At the optB88-vdW level, a zinc substitutional on aluminum (site 2 of 3) in Ga3Al3PSb5 (No. 156) (site fraction 1/9) (remark: doubtful: it includes the strain energy of another functional's geometry) shows a substitution energy of 0.8 eV.

According to DFT (LDA), Cl substituting for S (site 2 of 3) in a sheet of Ge2S3Se (1 in 18) has a substitution energy of -1.2 eV.

According to PET-OMat-S (machine-learned potential), a germanium substitutional on gallium (site 1 of 2) in AlInGa2S6 (No. 146) (site fraction 1/6) has a substitution energy of 1.1 eV.

According to DFT-PBE, Sb substituting for Mo (site 1 of 3) in WMo3S5Se3 (Cm) (1 in 6) (remark: doubtful: it includes the strain energy of another functional's geometry) has a substitution energy of 5.4 eV.

According to DFT-PBEsol, Si substituting for P in Al2NP (P3m1) (1 in 9) (remark: doubtful) has a substitution energy of 2.2 eV.

According to SevenNet-l3i5 (machine-learned potential), an antimony substitutional on magnesium (4-fold site) in Mg2PtO4 (No. 74) (site fraction 1/8) has a substitution energy of 4.1 eV.

At the DFT (LDA) level, an oxygen substitutional on carbon in TaNb2CN2 (No. 5) (+2.4% biaxial strain in the (100) plane (indexed on the ordered cell), 1 in 4) shows a substitution energy of -4.2 eV.

According to SevenNet-l3i5 (machine-learned potential), an aluminum substitutional on titanium in TiSnSe4 (No. 164) ((0001)-oriented, in-plane biaxial strain of +1%, 1 of 4 sites doped) (remark: doubtful: it includes the strain energy of another functional's geometry) has a substitution energy of 1.4 eV.

According to DFT-PBEsol, a boron substitutional on carbon in Si2CGe (No. 186) (site fraction 1/8) (remark: doubtful: it includes the strain energy of another functional's geometry) has a substitution energy of -1.2 eV.

At the DFT-PBE level, a nitrogen substitutional on sulfur in MgSn2SSe2 (No. 164) (site fraction 1/4) shows a substitution energy of 2.6 eV.

At the DFT-r2SCAN level, an indium substitutional on germanium (site 1 of 3) in PdPtGe (No. 1) (site fraction 1/9) shows a substitution energy of 0.1 eV.

At the DFT-PBEsol level, a tin substitutional on gallium (site 1 of 2) in In2GaN3 (No. 156) (site fraction 1/6) shows a substitution energy of 1.1 eV.

According to MACE-MPA-0 (machine-learned potential), Y substituting for Sc (site 2 of 2) in Sc3Al2N5 (C2/m) (1 in 9) has a substitution energy of 1.2 eV.

According to DFT-PBEsol, a bismuth substitutional on germanium in WGe2 (tungsten digermanide) (No. 139) (site fraction 1/18) has a substitution energy of 2.5 eV.

At the PET-OMat-S (machine-learned potential) level, a lead substitutional on indium in In2AlP2Sb (No. 119) (site fraction 1/10) shows a substitution energy of 1.0 eV.

At the WC level, La substituting for Ca in cotunnite-type CaH2 (Pnma) (1 in 8) (remark: doubtful: it includes the strain energy of another functional's geometry) shows a substitution energy of 0.9 eV.

According to rev-vdW-DF2, a bismuth substitutional on germanium in A15 niobium-germanium (No. 223) (site fraction 1/8) (remark: doubtful: it includes the strain energy of another functional's geometry) has a substitution energy of 1.6 eV.

According to PET-OMat-S (machine-learned potential), a selenium substitutional on sulfur (next to 2 Cd, 1 Co and 1 Sb) in CoCdSb2S2 (No. 6) (site fraction 1/8) has a substitution energy of 0.1 eV.

According to DFT-PBE, a phosphorus substitutional on tellurium in ordered CdSe0.5Te0.5 (No. 156) (site fraction 1/9) has a substitution energy of 1.4 eV.

According to vdW-DF-C09, a sulfur substitutional on phosphorus (next to 1 Ga and 3 In) in In3Ga3P2As4 (No. 6) (site fraction 1/4) (remark: doubtful: it includes the strain energy of another functional's geometry) has a substitution energy of -0.4 eV.

According to DFT-r2SCAN, a fluorine substitutional on nitrogen (site 1 of 2) in Hf3CN2 (No. 15) (site fraction 1/12) (remark: doubtful) has a substitution energy of 0.6 eV.

According to DFT (LDA), a bismuth substitutional on hafnium in zircon-type hafnium silicate (site fraction 1/6) (remark: doubtful) has a substitution energy of 8.9 eV.

According to PBE+D3(BJ), an antimony substitutional on tellurium (site 2 of 3) in ordered GaTe0.75Se0.25 (No. 156) (site fraction 1/12) (remark: doubtful) has a substitution energy of 1.0 eV.

According to AM05, a tungsten substitutional on niobium in NbP (niobium phosphide) (No. 109) (site fraction 1/18) (remark: doubtful: it includes the strain energy of another functional's geometry) has a substitution energy of 1.1 eV.